Calculated properties

We ran HISS on a Si_Ga substituent at a Ga dangling-bond site with three N back-bonds near the SiO2/polar-Al0.25Ga0.75N interfaces (0.5 Å into the Al0.25Ga0.75N from interface 1, the metal face, (0001), of Al0.25Ga0.75N against SiO2) (remark: one site in one model; the same calculation in HSE06 missed its lab check) and found that its transition level above valence band of Al0.25Ga0.75N (+1/0) is 3.49 eV.
We ran HISS on the F-decorated V_N near the interface between Al2O3 and Al0.25Ga0.75N(0001) (1.5 Å into the Al0.25Ga0.75N from interface 1, the Ga face, (0001), of Al0.25Ga0.75N against Al2O3) (remark: one site in one model; the same calculation in HSE06 missed its lab check) and found that its transition level above valence band of Al0.25Ga0.75N (+2/0) is 2.97 eV.
When a near-interface Ga dangling bond (3 × N back bonds) with NH2 added, Si3N4 on polar Al0.25Ga0.75N faces (0.6 Å into the Al0.25Ga0.75N from interface 1, the metal face, (0001), of Al0.25Ga0.75N against Si3N4) is calculated with TASK (remark: one site in one model; one charge is only metastable; the glass itself may hold the carrier; a lower structure may be missing; the passivant also bonds to other atoms; the carrier is trapped on other atoms nearby; its depth differs with its charge; the same calculation in HSE06 missed its lab check), the transition level above valence band of Al0.25Ga0.75N (+2/+1) is -0.01 eV.